Calculated properties

Within PBEsol, an ordered alloy with antimony at a site fraction x = 1/8 on the phosphorus sublattice of indium phosphide (F$\bar{4}$3m, cubic) (neutral In8P7Sb cell of symmetry F-43m, in shear on (111) along [11-2], other stresses relaxed) is found to have a true shear stress at a shear strain of 1.4% of 0.32 GPa, a true shear stress at a shear strain of 3.5% of 0.78 GPa, a true shear stress at a shear strain of 7% of 1.45 GPa, a true shear stress at a shear strain of 10.5% of 2.03 GPa, a true shear stress at a shear strain of 14% of 2.50 GPa and a true shear stress at a shear strain of 17.5% of 2.89 GPa.